Computed values

zinc selenide (F-43m), migration of the Br interstitial, zinc-blende, q=-1 | DFT-HSE06 | E_mig for 3D diffusion 0.30 eV